At the r²SCAN level, the (110) surface plane of rock-salt SrS (t<sub>film</sub> = 8.4 Å) shows a conduction band minimum below the vacuum level of 1.59 eV.
At the r²SCAN level, a neutral N vacancy (site 1 of 4) in Al<sub>3</sub>N<sub>2</sub>P (space group Cm, monoclinic) (36-atom host supercell) shows an avg. 1NN radial relaxation around the defect (+ outward, − inward) of 0.029 angstrom and a maximum host-atom displacement of 0.391 angstrom.
At the PET-OMAD-S (machine-learned potential) level, the (110) surface plane of Zr<sub>3</sub>PtN (space group Cmcm, orthorhombic) (t<sub>film</sub> = 12.8 Å) shows a specific surface energy of 1.94 J/m².
According to HSE06, the (110) surface plane of Cs<sub>2</sub>MnCl<sub>6</sub> (space group Fm-3m, cubic) (t<sub>film</sub> = 3.6 Å) has an ionization potential (IP) of 7.52 eV.
According to HSEsol+SOC, the (110) surface plane of NbW<sub>2</sub>Mo (space group Fm-3m, cubic) (t<sub>film</sub> = 4.5 Å) (remark: doubtful: it includes the strain energy of another functional's geometry) has a specific surface energy of 3.40 J/m².
According to r²SCAN, Sr<sub>10</sub>Si<sub>10</sub>O (space group C2/m, monoclinic) (remark: doubtful: a label or description may not fit the structure that was computed) has a unit-cell parameter a of 18.52 angstrom.
At the rVV10 level, a neutral Pt vacancy (site 3 of 4) in ordered PtS<sub>0.25</sub>Se<sub>1.5</sub>Te<sub>0.25</sub> (space group Cm, monoclinic) (24-atom cell, μ<sub>i</sub> = μ<sub>i</sub>(pure element)) shows a defect formation energy of 2.54 eV.
According to r²SCAN, a neutral Sb interstitial in La2ZrRh4Sb3 (space group P-4m2) (30-atom cell) has a maximum host-atom displacement of 2.522 angstrom.
According to HSE06, Rh substituting for Pt in PtAgF4 (space group Fmmm) (1 in 4) (remark: doubtful: it relaxed to a cell whose proportions differ from the given one's by over 8%) has a DOS within ~0.4 eV of E<sub>F</sub> of 0.010 states/eV per atom, a total spin magnetic moment of the cell of 5 μ_B and a highest spin moment of any atom of 1.394 μ_B.
According to r²SCAN, the (11-20) surface of Ga2Al2NP3 (space group R3m) (5.5 Å film) has an ionization potential (IP) of 5.59 eV.
At the PBEsol level, a Br atom occupying an I lattice site (site 1 of 2) in CsRb<sub>2</sub>YI<sub>6</sub> (space group R3, rhombohedral) (on 1 of 18 sublattice sites) shows an energy of substitution of -0.55 eV.
At the r²SCAN level, Pt<sub>2</sub>CoAl<sub>3</sub> (space group P4/mmm, tetragonal) shows a DOS within ~0.4 eV of E<sub>F</sub> of 0.427 states/eV per atom.
According to SOGGA11, Ta<sub>2</sub>NbMoTe<sub>8</sub> (space group Imm2, orthorhombic) has a DOS within ~0.4 eV of E<sub>F</sub> of 0.640 states/eV per atom.
At the rev-vdW-DF2 level, a sheet of TaSe2 (space group P-6m2) (3 layers) shows a calculated E<sub>gap</sub> of 0.00 eV. As measured, bulk TaSe2 (phase not stated) has a band gap of 0 eV (a metal, no gap).
At the PET-MAD-S 1.6 (machine-learned potential) level, BaMo<sub>3</sub>Te<sub>3</sub> (space group P6<sub>3</sub>/m, hexagonal) shows an E<sub>form</sub> of -0.74 eV atom⁻¹.
According to LDA, the (100) surface plane of Nb<sub>3</sub>Al<sub>2</sub> (space group P4/mbm, tetragonal) (t<sub>film</sub> = 17.4 Å) has a DOS within ~0.2 eV of E<sub>F</sub> of 0.651 states/eV per atom.
According to PBEsol, the (110) surface plane of Mg<sub>2</sub>TiAu<sub>3</sub> (space group P4/mmm, tetragonal) (t<sub>film</sub> = 6.7 Å) has a calculated E<sub>gap</sub> of 0.00 eV.
According to r²SCAN, a neutral Mo vacancy in V<sub>2</sub>MoSi (space group P4<sub>2</sub>/mmc, tetragonal) (32-atom cell, μ<sub>i</sub> = μ<sub>i</sub>(pure element)) has a defect formation energy of 2.69 eV.
According to r²SCAN, Hf<sub>8</sub>Ni<sub>3</sub>Ge (space group P422, tetragonal) has a volumetric mass density of 12.81 g/cc, an average distance from each atom to its closest neighbor of 2.671 angstrom, a unit-cell parameter a of 6.456 angstrom, a unit-cell edge length c of 5.212 angstrom, an average distance between Ge and its 10 nearest neighbours of 2.760 angstrom and an average distance between Ni and its 10 nearest neighbours of 2.709 angstrom.
At the HSE06 level, LiVSe<sub>2</sub> (space group R3m, rhombohedral) shows a mean atomic volume of 16.5 Å³ per atom.
At the HSE12s level, the (001) surface of Sc5S2 (space group C2/c) (9.3 Å film) shows a DOS within ~0.2 eV of E<sub>F</sub> of 0.915 states/eV per atom.
At the r2SCAN+SOC level, Zr substituting for Ti in Ti2InS (space group R-3m) (1 in 14) (remark: doubtful: it includes the strain energy of another functional's geometry) shows an energy of substitution of -0.25 eV.
At the rVV10 level, ordered W<sub>0.4</sub>Mo<sub>0.6</sub>S<sub>0.4</sub>Se<sub>1.6</sub> (space group Cm, monoclinic) shows a mean atomic volume of 20.8 Å³ per atom.
At the HSE06 level, the (100) surface plane of V<sub>7</sub>Pt (space group I4/mmm, tetragonal) (t<sub>film</sub> = 6.3 Å) shows a calculated E<sub>gap</sub> of 0.00 eV.
According to r2SCAN+D3(BJ), a Sn atom occupying an In lattice site (site 1 of 5) in ordered In<sub>0.625</sub>Ga<sub>0.375</sub>Te<sub>0.25</sub>Se<sub>0.75</sub> (space group P1, triclinic) (on 1 of 10 sublattice sites) has a unit-cell parameter a of 4.024 angstrom, a b-axis lattice constant of 8.743 angstrom, a unit-cell edge length c of 13.78 angstrom, an average of the 4 shortest interatomic distances from the doping site of 2.748 angstrom and a lattice volume change on a per-atom basis of 0.233 %.
At the r²SCAN level, an Os atom occupying a Fe lattice site in FePd<sub>5</sub>Sb (space group P4/mmm, tetragonal) (on 1 of 4 sublattice sites) (remark: doubtful) shows a total spin magnetic moment of the cell of 1.196 μ_B.
According to PBEsol, NaPd<sub>3</sub>Ge<sub>2</sub> (space group Imma, orthorhombic) has a DOS within ~0.4 eV of E<sub>F</sub> of 0.265 states/eV per atom.
At the HSEsol level, the (11-20) surface plane of La<sub>2</sub>SbSe (space group R-3m, rhombohedral) (t<sub>film</sub> = 11.1 Å) shows a DOS within ~0.2 eV of E<sub>F</sub> of 0.428 states/eV per atom.
At the PBEsol level, a neutral Cd vacancy (site 1 of 2) in ordered Cd<sub>0.75</sub>Zn<sub>0.25</sub>S (space group Amm2, orthorhombic) (32-atom cell, μ<sub>i</sub> = μ<sub>i</sub>(pure element)) (remark: doubtful) shows a defect formation energy of 3.87 eV.
According to LDA, a (100) film of BaFeSi<sub>3</sub> (thickness t ≈ 8 Å (ordered-cell indices)) has a workfunction of 3.49 eV.
At the PBEsol level, an Au atom occupying an Ir lattice site in IrGe<sub>4</sub> (space group P3<sub>1</sub>21, trigonal) (on 1 of 6 sublattice sites) shows a DOS within ~0.4 eV of E<sub>F</sub> of 0.235 states/eV per atom.
At the PET-OMat-S (machine-learned potential) level, Ba<sub>2</sub>PtCuZn<sub>6</sub> (space group R-3m, rhombohedral) (remark: without LO-TO splitting) shows a highest phonon wavenumber at q = 0 (without LO–TO splitting) of 253 1/cm.